DFT results

- amorphous InGaZnO_x (In/Ga/Zn molar ratio 4/2/3), Ga atom (neighbours O at 1.80, 1.83, 1.87 and 1.91 Å; nearest metal In at 2.93 Å), undefected host, quenched structure no. 6: r2SCAN ΔSCF (remark: not checked against measurements; a learned potential made the glass) Ga 2p BE shift vs. mean Ga BE of the defect-free film 0.11 eV